First-principles data

## trigonal F6IrNaRb (space group P312)
r²SCAN results
cell volume per atom: 18.4 Å^3/atom

## tetragonal GaPu (space group I4/mmm)
PBEsol+D3(BJ)-ATM results
remark: doubtful: it relaxed to a cell whose proportions differ from the given one's by over 8%
cell volume per atom: 18.3 Å^3/atom